Simulation summary

Within HSE06, a terbium-on-rubidium antisite in Rb2TbYO4 (No. 164) (remark: 4f levels left out) is found to have a trap level Et − Ev (2+/+) of 4.29 eV, a trap depth Ec − Et (2+/+) of 1.02 eV, a trap level Et − Ev (+/0) of 4.72 eV, a trap depth Ec − Et (+/0) of 0.58 eV, a trap level Et − Ev (0/-) of 5.02 eV and a trap depth Ec − Et (0/-) of 0.28 eV.
A randomly mixed alloy of Zn0.867Pd0.133S (No. 216) was studied in r2SCAN, where its formation energy from the elements equals -0.82 eV/atom.
The (001) surface of Mg2NiTa2O8 (C2/c) (ending in O over 2 O, from the bulk band edges) was studied in HSE06, where its electron affinity equals 2.95 eV.
Within r2SCAN with HSE06 band edges, C on O's site in delafossite CuGaO2 (R-3m) (in the growth that favours it most) is found to have a charge-state +1 formation energy (EF at the VB maximum) of 6.74 eV, a charge-state 0 formation energy (EF at the VB maximum) of 6.58 eV, a charge-state -1 formation energy (EF at the VB maximum) of 7.80 eV and a charge-state -2 formation energy (EF at the VB maximum) of 9.62 eV.
An osmium monovacancy in LiMg4Os2H13 (No. 194) (in equilibrium with the host's decomposition products) was studied in r2SCAN with HSE06 band edges (remark: further charges may be stable), where its E_form (EF at midgap) equals 3.48 eV.
Within r2SCAN+rVV10, ZnAlSbTe (0001) (No. 160) (top layer half a plane of Zn, then Sb and, on the other side, top layer half a plane of Zn, then Te) is found to have a mean surface excess energy per unit area of 0.91 J/m2 and a directionally averaged mean tensile surface stress f of 0.5 N/m.
chalcopyrite beryllium silicon nitride (101) (top layer half a plane of N, then Be, N and Si) was studied in r2SCAN, where its occupied surface-state level above the bulk VBM equals 2.88 eV, its lowest empty surface level below the bottom of the conduction band equals 0.62 eV and its directionally averaged tensile surface stress equals -2.0 N/m.
A neutral oxygen monovacancy in orthorhombic-I hafnium dioxide (8c site (0.0, 0.02, 0.74), under O-rich conditions) was studied in r2SCAN, where its unrelaxed formation energy E_f equals 6.66 eV and its net moment change equals 0.0 μB.
Al vacancy in Al2CS (I-42d) was studied in r2SCAN with HSE06 band edges (remark: further charges may be stable), where its zero-phonon energy for electron capture at a centre of charge +2 equals 1.52 eV, its relaxation energy E_rel (electron capture, initial charge +2) equals 0.44 eV, its average phonon energy for electron capture in charge state +2 equals 61 meV, its lower-bound Huang-Rhys factor for capture of an electron by the defect with charge +2 equals 7.3, its classical NMP barrier (e⁻ capture, initial charge state +2) equals 0.65 eV and its emission peak energy for radiative electron capture in charge state +2 equals 1.07 eV.
A dilute Te impurity in filled skutterudite LaRu4Sb12 was studied in r2SCAN (remark: it replaces Sb; with a chemical potential of -0.18 eV for the replaced atom), where its enthalpy of dissolution of the solute from its elemental form equals -0.75 eV.
Within r2SCAN with HSE06 band edges, an oxygen-for-nitrogen substitution in LiSi2N3 (No. 36) (at (0, 0.23, 0.57), Wyckoff 4a) is found to have a ZPL energy for hole capture by the -1 charge state of 4.40 eV, a reorganization energy for hole capture by the q = -1 defect of 1.73 eV, an average phonon energy for hole capture in charge state -1 of 76 meV, a lower limit of the Huang-Rhys parameter for hole capture at q = -1 of 22.6, a classical activation energy for non-radiative capture of a hole by the defect with charge -1 of 1.04 eV and a photoluminescence peak energy for radiative recombination of a valence-band hole with the defect in charge state -1 of 2.68 eV.
Ti2VC2 (101) (No. 12) (top layer Ti2VC2, then Ti2VC2) was studied in r2SCAN, where its magnetization integrated within the sphere around each topmost V atom equals 1.00 μB.
A silicon-for-aluminum substitution in ordered Ga0.5Al0.5N (No. 156) (defect formation energy minimized over growth conditions) was studied in r2SCAN with HSE06 band edges, where its charge-state +1 formation energy (EF at the VB maximum) equals -2.27 eV and its charge-state 0 formation energy (EF at the VB maximum) equals 1.90 eV.
Within r2SCAN with HSE06 band edges, a zinc-on-platinum antisite in Ba3ZnPtO6 (No. 167) (remark: further charges may be stable) is found to have a trap level Et − Ev (-/2-) of 1.13 eV and a trap depth Ec − Et (-/2-) of 3.18 eV.
Within r2SCAN+rVV10, Ca2Ga2Se2S3 (No. 164) is found to have an exfoliation energy normalised by in-plane area of 15.3 meV Å⁻², an E_exf per atom of 23 meV/atom, an exfoliation energy from a more stable stacking of 15.6 meV Å⁻², an IE (monolayer) of 5.88 eV and a monolayer electron affinity of 4.37 eV.
A tellurium-on-cadmium antisite in ordered Hg0.25Cd0.75Te (No. 115) (Wyckoff position 2f (0.5, 0.5, 0.25), growth conditions most favorable for the defect) was studied in r2SCAN+rVV10 with HSE06 band edges (remark: further charges may be stable), where its E_form (EF at midgap) equals 1.17 eV.
Within r2SCAN+rVV10 with HSE06 band edges, a vanadium-for-aluminum substitution in AgAlSiSe4 (No. 82) (defect formation energy minimized over growth conditions) is found to have an E_form (EF at midgap) of 0.73 eV.
Within r2SCAN, La4Cu3MoO12 (100) (No. 11) (top layer 4 O, then 2 Cu) is found to have a magnetization integrated within the sphere around each topmost Cu atom of 0.55 μB.
Within r2SCAN+rVV10, Ca2IrGa (No. 160) is found to have a shortest Ir–Ga bond length of 2.45 Å, a shortest Ca–Ga bond length of 3.08 Å and a shortest Ca–Ir bond length of 3.08 Å.
Within HSE06, Sr2YSbO6 (001) (No. 14) (top layer O, then 2 Sr, from the bulk band edges) is found to have an ionization potential (IP) of 5.37 eV.
Within r2SCAN, Sc2Pd2In (201) (No. 127) (top layer Pd, then Sc) is found to have a workfunction of 3.82 eV.
Sb on Te's site in Bi2O2(TeO3) (Aem2) was studied in DD-RSH-CAM, where its trap level Et − Ev (+/-) equals 1.73 eV and its trap depth Ec − Et (+/-) equals 2.05 eV.
Within r2SCAN, Sc5Sn3 (10-10) (No. 193) (top layer Sn, then Sc) is found to have a workfunction of 4.50 eV.
chalcopyrite copper iron disulfide (110) (top layer CuFeS2, then CuFeS2) was studied in r2SCAN, where its surface energy σ equals 0.67 J/m2.